Calculations on WMoSSe₃ in Cm with PET-OMat-S+D3(BJ) (machine-learned potential) yield a volume per atom of 19.2 A^3/atom.